1. BiP2O6F [P-1]: r2SCAN+rVV10 computed least direct gap 5.37 eV
2. ordered Sb2Se0.75S2.25 (012) [P-1, #2]: r2SCAN+rVV10 surface energy 0.31 J/m2
3. FeRhO3 [P63/mmc]: r2SCANh largest atomic moment 3.69 μB, magnetisation 0.00 T, lead of parallel spins over the best other order -303 meV per magnetic atom
4. HfTaN3 [Pnma]: DFT (r2SCAN) formation energy -1.50 eV/atom